DFT results

NaYSSe in R3m by TPSS -> directionally averaged hole effective mass (harmonic mean) 0.544 mₑ
AuScO2 in R-3m by DFT (r2SCAN) (remark: doubtful) -> directionally averaged hole effective mass (harmonic mean) 0.405 mₑ
Y4O4I3Br in Cm by r2SCAN+D3(BJ) -> directionally averaged hole effective mass (harmonic mean) 0.647 mₑ, highest Γ-point phonon frequency of the simulation cell 511.1 cm^-1, mixing energy relative to YOBr and YOI in the R-3m structure 0.469 meV/atom
ordered Mg0.25Zn0.75Se0.5Te0.5 in P3m1 by DFT (LDA) -> directionally averaged hole effective mass (harmonic mean) 0.242 mₑ
LuSc3C2Cl4 in Pm by r2SCAN+D3(BJ) (remark: doubtful) -> directionally averaged hole effective mass (harmonic mean) 0.986 mₑ
YSc2InN4 in P4/mmm by mBJ (remark: doubtful) -> directionally averaged hole effective mass (harmonic mean) 0.619 mₑ
GaAlBiSb in Cc by r2SCAN+rVV10 -> directionally averaged hole effective mass (harmonic mean) 0.048 mₑ, mixing energy relative to GaAlBi2 and GaAlSb2 in the I-42d structure 3.689 meV/atom
LiYS2 in I-42d by DFT (PBEsol) (remark: doubtful) -> directionally averaged hole effective mass (harmonic mean) 2.094 mₑ